Calculated properties

[RPA@PBEsol//r2SCAN+rVV10] AlMe2Cl adsorbed on chlorinated monoclinic HfO2(-111), with 2.3 terminal Cl and 6.9 bridging Cl per nm², adsorbed without dissociation, 0.76/nm² (remark: not checked against measurements; counts from the monomer, though the vapour can be largely dimers): ΔE_ads (negative means binding) = -0.65 eV
[RPBE-D3//r2SCAN+rVV10] CH3 on an unpassivated Si(100) wafer surface, p(2×2) with buckled dimers, adsorbed without dissociation, 0.85/nm² (remark: the same calculation in r2SCAN+rVV10 missed its lab check): ΔE_ads (negative means binding) = -2.85 eV
[optB88-vdW//rev-vdW-DF2] CH2CHCCH on a NiSi(010) surface terminated by both Ni and Si atoms (indexed with b < a < c) (remark: the same calculation in rev-vdW-DF2 missed its lab check): binding energy to the surface (negative if bound) = -3.32 eV, energy of formation from CH4(g) and H2(g) = 3.47 eV
[r2SCAN+rVV10//rev-vdW-DF2] MoOCl4* on Si-terminated tetragonal MoSi2(112) with O* preadsorbed at 12.1 nm⁻², surface cell area 1.24 nm² (remark: the same calculation in rev-vdW-DF2 missed its lab check on clean surfaces; the surface itself rearranges; an adsorbed state may be short-lived; it may split as it lands; the layer has a lower arrangement that the search missed; may include a further rebuilding of the surface): binding energy to the surface (negative if bound) = -2.37 eV